Calculated properties

When cubic Ni₁₃Zn₃ (space group Im-3m) is calculated with r²SCAN, the largest local moment is 0.88 Bohr magnetons, the net magnetization is 0.49 T, the magnitude of the spin polarisation P at the Fermi energy is 59 % and the energy by which FM order is favored over the best competing order is 44 meV per magnetic atom.